| Formula | Symmetry | Case | Theory | Remark | Surface energy σ [J/m²] |
|---|---|---|---|---|---|
| BaMgO₂(001) | #62 | 12.0-Å-thick slab | DFT-HSE06 | doubtful: it includes the strain energy of another functional's geometry | 0.9 |